Computed values

formula; symmetry; case; theory; remark; calculated largest energy gap near the Fermi level [eV]; cell spin magnetic moment [Bohr magnetons]; maximum local spin moment [Bohr magnetons]
AlGa₄In₃N₈; R3m, #160; Pb_In (site 2 of 3), 1 in 9; HSE06; doubtful; 0.592; 0.500; 0.154